Calculations on N_O near the a-SiO$_2$/a-InGaZnO$_4$ interface (z = 6.5 Å into amorphous InGaZnO$_4$, with z = 0 at interface 1) with DFT-HSE06 (remark: one site in one model; a metastable level; the glass itself may hold the carrier; includes a wider rearrangement of the stack; an unsure charge correction; this method missed its lab check) yield a (+3/+2) charge transition level above the VBM of amorphous InGaZnO$_4$ of 2.25 eV.